| formula | space group | case | theory | strain perpendicular to the (0001) plane [%] |
|---|---|---|---|---|
| In5BN4P2 | P3m1 | +1% biaxial strain in the (0001) plane | PBEsol | -0.560 |
| NbWMo2S8 | P3m1 | +1% biaxial strain in the (0001) plane | PBE+D3(BJ) | -0.286 |